L12 TiCo3, +1.5% uniaxial strain along [111] by DFT-LDA → magnetic moment 0.0 μB/atom
trigonal Rh4NiCu (P3m1), -0.8% uniaxial strain along [0001] by GGA-PBEsol → magnetic moment 0.3 μB/atom
Cu2MnGeS4 (I-42m) by SCAN → magnetic moment 0.6 μB/atom
tetragonal Mn7Pd9 (I4/mmm) by GGA-PBEsol (remark: not the ground state) → magnetic moment 1.9 μB/atom
monoclinic Ni3SbI3 (Pm), on the lattice of Zn3SbI3 by r²SCAN → magnetic moment 0.6 μB/atom
VPd5 (Cmmm), -2.4% biaxial strain in the (100) plane, other dimensions held by SOGGA → magnetic moment 0.0 μB/atom
tetragonal NiTaF6 (P4/mmm), P4/mmm order with 33% unlike pairs by PBEsol+U → magnetic moment 0.3 μB/atom
CrPt4AuP (P4/mmm), on the lattice of CrPt4CoP by BEEF-vdW → magnetic moment 0.6 μB/atom